DFT results

Task: estimate the r2SCAN result for Pd4AgB (Immm).
Answer: states at the Fermi level 0.29 per eV per atom

Task: estimate the r2SCAN result for KRhUS3 (Cmcm).
Answer: plasma frequency 1.59 eV, rms Fermi velocity 2.60 ×10⁵ m/s, resistivity times mean free path 55.5 ×10⁻¹⁶ Ω m², lowest plasma frequency 0.06 eV, highest plasma frequency 2.66 eV and resistivity times mean free path along best axis 20.7 ×10⁻¹⁶ Ω m²